{"compound": "Hf1 Si2 Ti1(010) slab", "space_group": "No. 11", "system": "5.6 Å film", "method": "PBEsol", "work function [eV]": 3.80}
{"compound": "As1 Nb2 P1(010) slab", "space_group": "No. 44", "system": "6.9 Å film", "method": "PBE", "work function [eV]": 4.60}